First-principles data

We ran ωB97M-V//ωB97X-D3(BJ) on the gas-phase dissociation Ta(O)Me2⁻ → TaMe2⁻ + O (remark: not checked against measurements; a ground state's spin is unsure) and found that its fragmentation energy at 0 K is 8.74 eV.
When a copper interstitial defect (Cuᵢ) in quartz (SiO₂) [No. 154] (global-minimum configuration found for each charge state) is calculated with DD-r2SCAN (remark: a doubtful state; not checked against measurements), the defect relaxation volume in charge state -1 at EF = E_VBM is 38.3 Å³, the relaxation volume (charge state -1, electron reservoir at the CBM) is 17.6 Å³, the rate of change of the formation energy with equibiaxial tensile strain in (001), charge -1, Fermi level at the top of the valence band is -237 meV/%, the minimum ∂E_form/∂ε over orientations, uniaxial tension along [100] with lateral relaxation, charge state -1, Fermi level at Ev is -105 meV/% and the formation energy change per unit tensile strain under [100] uniaxial stress, highest value over orientations, q = -1, EF at the valence band maximum is -93 meV/%.
When an isolated slab of 6 cation layers cut parallel to the (001) plane of β-Ga₂O₃ (space group C2/m) (indexed with a = 12.2 Å, b = 3.0 Å, c = 5.8 Å, (2×1) slab, each surface with 2 adsorbed NH₃ per 37 Å²) is calculated with one-shot HSE06 on r2SCAN+rVV10 orbitals and geometries (remark: not checked against measurements), the γ_surf (mean of both faces, relative to the crystal and free NH3 at 0 K) is 0.16 J/m^2, the energy relative to the bulk β (C2/m) phase and free NH3 at 0 K is 30.9 meV per cation and the binding energy per adsorbed NH₃ relative to the pristine film (negative for favorable binding) is -1.497 eV.
When the aqueous cleavage of the Si-O bond of Si(OSiH3)(OH)2-OSiH3 (a cluster model of SiO2) by water (3 further explicit waters, in pure water, associative path) is calculated with DLPNO-CCSD(T)/CBS//B3LYP-D4 plus ωB97M-V/SMD solvation (remark: this method missed its lab check; the change with temperature is unreliable), the log10 of the per-bond transition state theory rate in s⁻¹ at 80 °C in pure H2O is -3.5 and the log10 of the per-bond transition state theory rate in s⁻¹ at 160 °C in pure H2O is -2.4.